Calculated properties

reaction Ru(C6H6)(chd)* + O* → Ru(chd)* + cyclo[CH(O)CHCHCHCHCH]* on Ru(0001), chd: 1,3-cyclohexadiene by rev-vdW-DF2 (remark: this method missed its lab check; the path may rise further; only an estimate, as no saddle converged) => Ea relative to separately adsorbed reactants 1.23 eV